Calculated properties

* Pb7PtI16 (P-1), element: Pt: r2SCAN+rVV10, harmonic one-dimensional root-mean-square displacement of platinum at 298 K from r2SCAN 0.172 Å